Calculated properties

formula & symmetry & theory & result \\
\hline
PdIr2ScB & P4/mmm, No. 123 & DFT-r2SCAN & interband ε2 (0.5 eV) 24; interband ε2 (0.75 eV) 28; interband ε2 (1 eV) 35; interband ε2 (1.25 eV) 25; interband ε2 (1.5 eV) 21; interband ε2 (2 eV) 30 \\
Au3Sc & I4/mmm, No. 139 & DFT-r2SCAN & interband ε2 (3 eV) 13; interband ε2 (5 eV) 13 \\
GaSc3O & C2/m, No. 12 & DFT-r2SCAN & interband ε2 (3 eV) 9.9; interband ε2 (5 eV) 5.7 \\
Bi4Pd2Ba3 & C2/m, No. 12 & r2SCAN+rVV10 & interband ε2 (3 eV) 10; interband ε2 (5 eV) 6.8 \\
GaZn14Mg & Amm2, No. 38 & DFT-r2SCAN & interband ε2 (3 eV) 9.9; interband ε2 (5 eV) 1.5 \\
AlTa4B10 & P6/mmm, No. 191 & DFT-r2SCAN & interband ε2 (0.5 eV) 85; interband ε2 (0.75 eV) 64; interband ε2 (1 eV) 48; interband ε2 (1.25 eV) 36; interband ε2 (1.5 eV) 27; interband ε2 (2 eV) 20 \\
Sc8BiS4 & I4/m, No. 87 & DFT-r2SCAN & interband ε2 (3 eV) 8.3; interband ε2 (5 eV) 5.1 \\
PdAg2GeSe4 & I-4, No. 82 & r2SCAN+rVV10 & interband ε2 (3 eV) 4.0; interband ε2 (5 eV) 6.6 \\
SnZnPt & Pnma, No. 62 & DFT-r2SCAN & interband ε2 (3 eV) 8.3; interband ε2 (5 eV) 4.5 \\
Sn4Pd3Rh & Pm, No. 6 & DFT-r2SCAN & interband ε2 (0.5 eV) 40; interband ε2 (0.75 eV) 29; interband ε2 (1 eV) 29; interband ε2 (1.25 eV) 25; interband ε2 (1.5 eV) 23; interband ε2 (2 eV) 22 \\
SnInAgZr & Pmmm, No. 47 & DFT-r2SCAN & interband ε2 (3 eV) 14; interband ε2 (5 eV) 12 \\
AlIr2Sr2 & C2/c, No. 15 & DFT-r2SCAN & interband ε2 (0.5 eV) 30; interband ε2 (0.75 eV) 24; interband ε2 (1 eV) 22; interband ε2 (1.25 eV) 17; interband ε2 (1.5 eV) 17; interband ε2 (2 eV) 15 \\
Ti2Y2LiO5S2 & Immm, No. 71 & DFT-r2SCAN & interband ε2 (3 eV) 1.1; interband ε2 (5 eV) 5.5 \\
ZrNbAu & P4/nmm & DFT-r2SCAN & interband ε2 (0.5 eV) 45; interband ε2 (0.75 eV) 37; interband ε2 (1 eV) 26; interband ε2 (1.25 eV) 24; interband ε2 (1.5 eV) 25; interband ε2 (2 eV) 20 \\
MoW5V6 & Immm, No. 71 & DFT-r2SCAN & interband ε2 (3 eV) 21; interband ε2 (5 eV) 21 \\
Al3Ru2Ni & P4/mmm, No. 123 & DFT-r2SCAN & interband ε2 (0.5 eV) 57; interband ε2 (0.75 eV) 50; interband ε2 (1 eV) 19; interband ε2 (1.25 eV) 12; interband ε2 (1.5 eV) 10; interband ε2 (2 eV) 9.7 \\
Ir4Mg8La & I4/mmm, No. 139 & DFT-r2SCAN & interband ε2 (3 eV) 11; interband ε2 (5 eV) 5.6 \\
BaPdIn & P213 & DFT-r2SCAN & interband ε2 (0.5 eV) 40; interband ε2 (0.75 eV) 18; interband ε2 (1 eV) 18; interband ε2 (1.25 eV) 18; interband ε2 (1.5 eV) 14; interband ε2 (2 eV) 17 \\
Ti3HfSb2As2 & P3m1, No. 156 & DFT-r2SCAN & interband ε2 (0.5 eV) 52; interband ε2 (0.75 eV) 40; interband ε2 (1 eV) 33; interband ε2 (1.25 eV) 24; interband ε2 (1.5 eV) 20; interband ε2 (2 eV) 18 \\
MoWV2C3 & Cm, No. 8 & DFT-r2SCAN & interband ε2 (0.5 eV) 68; interband ε2 (0.75 eV) 51; interband ε2 (1 eV) 52; interband ε2 (1.25 eV) 40; interband ε2 (1.5 eV) 31; interband ε2 (2 eV) 21 \\
RhCoFe & I4mm, No. 107 & DFT-r2SCAN & interband ε2 (0.5 eV) 17; interband ε2 (0.75 eV) 30; interband ε2 (1 eV) 37; interband ε2 (1.25 eV) 37; interband ε2 (1.5 eV) 34; interband ε2 (2 eV) 24 \\
CoNi2Se6 & C2/m, No. 12 & r2SCAN+rVV10 & interband ε2 (0.5 eV) 21; interband ε2 (0.75 eV) 21; interband ε2 (1 eV) 26; interband ε2 (1.25 eV) 29; interband ε2 (1.5 eV) 24; interband ε2 (2 eV) 18 \\
Zn6SrSi2 & P4/mmm, No. 123 & DFT-r2SCAN & interband ε2 (3 eV) 23; interband ε2 (5 eV) 4.2 \\
GaPtNiY & P63mc, No. 186 & DFT-r2SCAN & interband ε2 (3 eV) 8.8; interband ε2 (5 eV) 8.4 \\